compound, space group, case, functional, remark, result, experiment
Hf2S(11-20) slab, "P6_3/mmc, no. 194", 6.7-Å-thick slab, PET-OMat-S (machine-learned potential), -, γ_surf 1.74 J/m², -
ZnPbTe2, "R3m, no. 160", "isolated sheet, N = 3 layers", HSE06+D3, doubtful, electron affinity 4.17 eV, -
Al2Ga3P3Sb2(11-20) slab, "R3m, no. 160", 6.1-Å-thick slab, DFT (PBEsol), -, VBM depth below vacuum 5.13 eV, -
Al2CrV3C2(11-20) slab, "P3m1, no. 156", 4.3-Å-thick slab, DFT (PBEsol), -, computed band gap Eg 0.00 eV, -
MnMg2Se3, "Cm, no. 8", "V_Mg (q = 0) center, simulation box of 30 atoms", r2SCAN meta-GGA, not the ground state, mean radial shift ⟨Δr⟩ of the defect's first neighbours (negative if inward) -0.003 Å; max. displacement of host atoms 0.084 Å, -
zinc-blende MgSe, F-43m, "S substituting for Se, 1 in 27", r2SCAN meta-GGA, -, computed maximum gap around the Fermi energy 3.343 eV; computed energy separation between the highest filled and lowest empty states 3.343 eV, "undoped MgSe (zinc blende, F-43m): band gap = 4.05 eV (300 K)"
Cu2C3S3, "P-1, no. 2", "Ir_Cu center (site 1 of 3), substituted fraction x = 1/8", N12, -, density of electronic states g(E) within roughly 0.4 eV on either side of the Fermi level 0.239 states/eV per atom, -
AuCo4Nb, "F-43m, no. 216", "H_i (q = 0) center, simulation box of 24 atoms", r2SCAN meta-GGA, -, density of electronic states g(E) within roughly 0.4 eV on either side of the Fermi level 0.886 states/eV per atom; DOS spin polarization near EF -47.46 %; net spin magnetisation per cell 23.36 μB; largest single-site spin moment (m_max) 1.832 μB, -